Computed values

rhombohedral ZnSnSeTe (R3m, rhombohedral), neutral Te on the Sn site (TeSn), pure-element reservoirs, 28-atom supercell; PET-MAD-S 1.6 (machine-learned potential) (remark: doubtful: it includes the strain energy of another functional's geometry); formation energy 1.34 eV
rhombohedral ordered ScIn<sub>0.5</sub>Ga<sub>0.5</sub>O<sub>3</sub> (R3, rhombohedral); PBEsol (remark: doubtful); hole mass (harmonic mean over directions) 2.253 m_e